Within HSE06+D3(BJ), ThK2I5Br (Cm) is found to have a harmonic mean of the directional hole effective masses of 0.991 m₀ and a highest phonon frequency at q = 0 for the cell used in the calculation of 175.5 cm^-1. P2S3 (Pnma) was studied in mTASK, where its harmonic mean of the directional hole effective masses equals 0.666 m₀.